First-principles data

HSE06 gives substitutional Nb_Hf in the TiN(001)-electrode/a-HfO2/TiN(001)-electrode stack (2.1 angstrom from the electrode's outer atomic plane at interface no. 1, bonding partners 1 N and 5 O, 8.6×10¹³ per square centimetre) (remark: one site in one model; a hybrid's energy for a metal is a doubtful reference; not checked against measurements) a formation energy at the electrode's Fermi level (against bcc Nb and hcp Hf) of 2.48 eV.